Simulation summary

At the DFT-PBEsol level, a neutral vacancy on the germanium sublattice (V_{Ge}) (site 1 of 3) in monoclinic scandium digermanide (C2/c) (in the germanium-rich limit, using a cell of 48 atoms) shows an energy of formation of 1.45 eV.
At the r2SCAN+D4 level, a neutral H interstitial in Ca6S5 (C2/m) (33-atom cell, S-rich) shows an energy of formation of -0.71 eV.
At the DFT (LDA) level, a neutral vacancy on the germanium sublattice (V_{Ge}) in hexagonal Y2NiGe3 (P6/mmm) (24 atoms per supercell, pure elements as reference) (remark: doubtful: it includes the strain energy of another functional's geometry) shows an energy of formation of 2.34 eV.
At the DFT-HSE06 level, a neutral vacancy on the tellurium sublattice (V_{Te}) in cubic Cs3TeO4F (P-43m) (36 atoms per supercell, pure elements as reference) shows an energy of formation of 11.58 eV.